First-principles data

formula; symmetry; system; functional; remark; result
B2La3N4; -; (100) film, roughly 7 Å in thickness, outermost La sites occupied by Y; MVS; -; work function 3.17 eV
Cu2O3Sr; Cmmm; Ti at the Sr position, 1 of 6 replaced; DFT-PBEsol; -; "density of states within about 0.4 eV of the Fermi level 0.362 states/eV per atom; spin polarisation near the Fermi level -0.05 %; net spin moment of the cell 0.166 μB; largest spin moment on one atom 0.137 μB"
(100)-oriented CuO2Sr surface; Cmcm; film thickness 3.6 Å; HISS; -; density of states within about 0.2 eV of the Fermi level 0.235 states/eV per atom
Hf2Pt2Se5Te3; Pm; Sb at the Se position (site 3 of 5), 1 of 10 replaced; HSE06+D3(BJ); doubtful: it includes the strain energy of another functional's geometry; substitution energy 1.82 eV
As2GaIn7P6; Pm; neutral missing As atom (next to 2 Ga and 2 In), 32-site supercell; DFT-r2SCAN; -; "mean outward shift of the defect site's first shell of neighbours -0.081 Å; largest shift of a host atom 0.546 Å"
Li2Mo2O10U; P-1; neutral missing O atom (site 2 of 5), 30-atom cell, μi = μi(pure element); DFT-PBEsol; -; defect formation energy 4.95 eV
CoCu2Sc3; P4/mmm; -; r2SCAN+rVV10; -; net moment 0.08 μB/atom
CoLi2S4Sn; Pc; Bi at the Co position, 1 of 4 replaced; PBEsol+DMFT; -; "largest lasting moment of a d shell in the paramagnet 2.819 μB; largest instantaneous moment of a d shell 2.861 μB"
FeS4Sc2; I41/amd; neutral missing Sc atom, 28-atom cell, μi = μi(pure element); PET-OMat-S (machine-learned potential); -; defect formation energy 5.76 eV
Ni4UZn; F-43m; Al at the Ni position, 1 of 16 replaced; DFT (LDA); -; substitution energy 0.08 eV
IrTa8; I4/mmm; neutral antisite Ir on the Ta sublattice (14-fold site), 27-site supercell, μ_Ta at the Ta-rich limit; optPBE-vdW; doubtful: it includes the strain energy of another functional's geometry; defect formation energy 0.84 eV
(11-20)-oriented InNTi2 surface; R3m; film thickness 6.1 Å; PET-MAD-S 1.6 (machine-learned potential); -; surface energy 1.99 J/m2
Ag2HgSe4Sn; Pmn21; Mo at the Ag position, 1 of 8 replaced; DFT (LDA); doubtful: the moment doesn't fit the electron count, so bands are partly filled on this k-mesh; "net spin moment of the cell 0.814 μB; largest spin moment on one atom 0.453 μB"
(0001)-oriented ErH3O3 surface; P63/m; film thickness 3.5 Å; DFT-PBEsol; "not the ground state; doubtful"; ionization energy 4.27 eV
monoclinic F2Sn; -; Ge at the Sn position (3-fold site), with 6.25% germanium; RS-DDH; doubtful: the k-mesh, or the interpolation on it, may be too coarse; "theoretical widest gap near the Fermi level 5.219 eV; theoretical gap between filled and empty levels 5.219 eV"
IrPt2S6; C2/m; sheet, 1L; MS1; -; work function 6.14 eV
Al2As4In5Sb3; Cm; Ga at the Al position (next to 3 As and 1 Sb), 1 of 6 replaced; MACE-MPA-0 (machine-learned potential); -; substitution energy 0.09 eV
PtRhW; I4mm; -; mTASK; -; "density of states within about 0.2 eV of the Fermi level 0.657 states/eV per atom; mean Fermi velocity 5.646 10⁵ m/s"
AgSn2Sb3; Cc; -; DFT-r2SCAN; -; "lattice constant a 7.930 Å; lattice constant b 13.79 Å; lattice constant c 7.939 Å"
Sc2ZrN3; Immm; -; MS-B86bl; -; density of states within about 0.2 eV of the Fermi level 0.184 states/eV per atom
Ti6CoCu5; C2/m; -; DFT-r2SCAN; doubtful; lowest optical phonon at the zone centre (negative if imaginary) -26.43 cm⁻¹
BNiRh2Sc; P4/mmm; neutral missing B atom, 30-atom cell, μi = μi(pure element); DFT-PBEsol; -; defect formation energy 1.18 eV
(110)-oriented BNbO4 surface; F-43m; film thickness 13.4 Å; DFT-PBEsol; -; electron affinity 4.84 eV
CdMg2O5Zn2; Imm2; -; DFT-HSE06; -; "theoretical widest gap near the Fermi level 2.599 eV; theoretical gap between filled and empty levels 2.599 eV"
BeCu2SnTe4; I-4; -; evGW0@r2SCAN; -; "theoretical widest gap near the Fermi level 0.478 eV; theoretical gap between filled and empty levels 0.478 eV"
AgAu2In16Ni5; I222; -; DFT-PBEsol; -; energy of formation -0.14 eV/atom
In3AlN2P2; Cm; -; DFT-r2SCAN; -; volume 18.7 Å³/atom
CaYPt2; Fm-3m; (110) surface, 12.1 Å film; optB88-vdW; doubtful; work function 2.73 eV
(001)-oriented CuO6Ta2 surface; P-1; film thickness 17.8 Å; r2SCAN+D3(BJ)-ATM; not the ground state; net moment 0.11 μB/atom
InGa2As2Sb; Cm; (010) surface, 6.3 Å film; DFT-PBEsol; -; theoretical band gap 0.20 eV
CoNi5Al9; R3; -; rMS-RPBEl; doubtful: it includes the strain energy of another functional's geometry; energy of formation -0.59 eV/atom
AgCuHgS4Si; I-4; Se at the S position, 1 of 16 replaced; r2SCAN+D3(BJ); doubtful: it includes the strain energy of another functional's geometry; substitution energy 0.43 eV